Calculated properties

formula & symmetry & case & theory & ionization potential (IP) [eV] & measured \\
\hline
BiLiF$_6$ & No. 148 & (01-12) slab, terminated by a half-occupied layer of F over 2 F and LiBi, from the bulk band edges & r²SCAN & 11.12 & - \\
K3ZnH5 & I4/mcm & (110) surface, ending in half a plane of K2H2 over K, from the bulk band edges & HSE06 & 4.84 & - \\
cubic TiPbO$_3$ & - & (210) slab, terminated by a half-occupied layer of PbO over TiO$_2$, from the bulk band edges & r²SCAN & 5.50 & TiPbO3 (P4mm): ionisation energy = 6.9 eV (valence band maximum relative to vacuum) \\
RbSbBrF$_3$ & No. 2 & (010) slab, terminated by F over Sb, from the bulk band edges & r²SCAN & 6.18 & - \\
ScRhO3 & P21/c & (001) surface, ending in half a plane of O over Sc, Sc, 2 O, 2 O, 4 Rh, 2 O, 2 O, Sc, Sc and 4 O, from the bulk band edges & HSE06 & 5.81 & - \\
SrP$_2$O$_6$ & No. 14 & (011) slab, terminated by O over PO$_2$, from the bulk band edges & HSE06 & 9.14 & - \\
ZrLa$_2$S$_5$ & No. 62 & (100) slab, terminated by ZrS over 2 S, from the bulk band edges & HSE06 & 5.89 & - \\
C$_2$H$_{20}$CuLi$_2$N$_6$O$_{22}$P$_6$ & No. 2 & (100) slab, terminated by H$_2$O over O, from the bulk band edges & r2SCAN+rVV10 & 6.11 & - \\